Simulation summary

When Cs4PdTe2Cl2 (Cmmm, No. 65) is calculated with r2SCAN+rVV10, the density is 4.90 g/cm³, the energy above competing phases is 27 meV/atom and the cohesive energy is 3.25 eV/atom.